A C atom (in a molecule with no bond to the surface; bonded to 2 H, C and Al; one of 3 alike) of intact adsorbed AlEt3 on Ru(0001)-(1×1)-H with H in all fcc hollows (coverage 0.99 × 10¹⁴ cm⁻²) was studied in RPBE ΔSCF on r2SCAN+rVV10 geometries (remark: its lab check passed, but had no case like this), where its core-level C 1s binding energy (from the Fermi level, calibrated to one measured line) equals 282.87 eV.

the elementary step CH3F* + * → CH3* + F* on Ni2Al3(10-11) with Al termination was studied in RPBE//rev-vdW-DF2 (remark: a structure isn't fully relaxed), where its activation barrier from the adsorbed reactant equals 0.31 eV and its energy of the transition state relative to the gas-phase reactant equals 0.30 eV.